Mg₄Se₃S (No. 31), Cr dopant on a Mg site, 2a (0, 0.15, 0) / r2SCAN+rVV10 with HSE06 band edges / emission FWHM at 300 K for electron capture in charge state +1: 0.40 eV
Ga7AlSb8 (F-43m), Sb on Ga's site, site 4a at 0 0 0 / hybrid DFT (HSE06) (remark: further charges may be stable) / emission FWHM at 300 K for electron capture in charge state +2: 0.20 eV
Sr₂YAlTe₅ (No. 36), Zr dopant on an Y site / r2SCAN+rVV10 with HSE06 band edges (remark: further charges may be stable) / luminescence band width at 300 K for capture of a hole by the defect with charge 0: 0.26 eV
Sr3W2O9 (C2/c), Cl on O's site, site 8f at 0.16 0.01 0.41 / r2SCAN with HSE06 band edges (remark: further charges may be stable) / luminescence band width at 300 K for capture of a hole by the defect with charge 0: 0.66 eV
ErCuS2 (Pnma), Ni on Cu's site / r2SCAN with HSE06 band edges / luminescence band width at 300 K for capture of a hole by the defect with charge -1: 0.33 eV
ZnInGaO4 (R3m), Pb on Ga's site / DD-RSH-CAM (remark: further charges may be stable) / luminescence band width at 300 K for capture of a hole by the defect with charge 0: 0.68 eV
orthorhombic Sr₂Si, Al dopant on a Si site / r2SCAN with HSE06 band edges / luminescence band width at 300 K for capture of a hole by the defect with charge -1: 0.23 eV
Au₂O₃ (No. 43), C dopant on an O site, site multiplicity 16, Wyckoff letter b, coordinates 0.02, 0.33, 0.13 / r2SCAN with HSE06 band edges (remark: further charges may be stable) / luminescence band width at 300 K for capture of a hole by the defect with charge -1: 0.29 eV